With r2SCAN with a full core hole, we obtain for an O atom (neighbours Ga at 1.88 Å (which has 4 O), Ga at 1.97 Å (5 O), In at 2.24 Å (5 O), In at 2.55 Å (6 O)) in InGaZnO4 quenched into the amorphous state at 270 K ps⁻¹ (pristine, quenched model 3, 1 eV broadening, energies calibrated against the measured ZnO peak) (remark: not checked against measurements; a learned potential made the glass) a peak cross-section of the O K-edge absorption (1st of 3 peaks) of 1.11 Mb, a peak cross-section of the O K-edge absorption (2nd of 3 peaks) of 0.72 Mb and a peak cross-section of the O K-edge absorption (3rd of 3 peaks) of 0.37 Mb.
Calculations on Au migration by the vacancy mechanism in Ti2N [P42/mnm] (on Ti's site, paired with a vacancy of Ti) with optB86b-vdW on r2SCAN geometries (remark: not checked against measurements; the host rearranges differently round the pair and the lone vacancy) yield a solute-vacancy binding energy (positive if they attract) of 1.56 eV.
With HSE06, we obtain for an adatom of K on free-standing monolayer 2H-MoS2 a most stable charge with Fermi level in mid gap of 1 e, a highest stable charge of 1 e and a lowest stable charge of 0.00 e.
With HSE06-D3(BJ)//r2SCAN+rVV10, we obtain for the reaction SnH3* + H* → SnH2* + H2(g) (elimination from an adsorbed fragment; the group's H leaves with the other site's H) at the two atoms of one dimer (Ge-SnH3 and Ge-H) on otherwise H-covered Si(001)-2×1 (2.36 nm² cell) (remark: its k-points omit Γ, so the gap may be too wide) a calculated gap of the thin slab with its surface states (before the step) of 2.42 eV, a highest occupied level of the slab (before the step, relative to vacuum) of -5.62 eV, a lowest unoccupied level of the slab (before the step, relative to vacuum) of -3.20 eV and a calculated gap of the thin slab with its surface states (at the transition state) of 1.47 eV.